First-principles data

| Compound | Space group | System | Theory | Remark | Result |
|---|---|---|---|---|---|
| LuNdO2 | #166 | - | PBEsol | - | volume 13.8 Å³ per atom |
| GeSb6S10 | #166 | ε_biax = +3% in the (0001) plane | r2SCAN+rVV10 | - | energy relative to the unstrained cell 14.69 meV/atom; mean in-plane stress, positive in tension 3.239 GPa |
| La2FeAlSe6 | Fm-3m | - | PET-OMat-S (machine-learned potential) | - | energy of formation -0.96 eV per atom |
| Ca2Cu3PdGe2P2 | C2 | +2.4% biaxial strain in the (001) plane, other dimensions held | r2SCAN | - | density of states within about 0.2 eV of the Fermi level 0.256 states/eV per atom; energy relative to the unstrained cell 11.97 meV/atom; mean in-plane stress, positive in tension 4.792 GPa |
| Fe2Co9Pd | P3m1 | -2% uniaxial strain along [0001] | EAM (force field) | - | volume 11.5 Å³ per atom |
| TaCo2Ni | #119 | - | HISS | - | density of states within about 0.2 eV of the Fermi level 0.304 states/eV per atom; spin polarisation near the Fermi level -21.77 %; largest spin moment on one atom 2.199 μB |
| Cs2SrZn2S4 | #12 | - | evGW@r2SCAN | - | computed band gap 4.58 eV |
| Ti4AlN4 | #87 | - | LDA | doubtful: it includes the strain energy of another functional's geometry | energy of formation -1.85 eV per atom |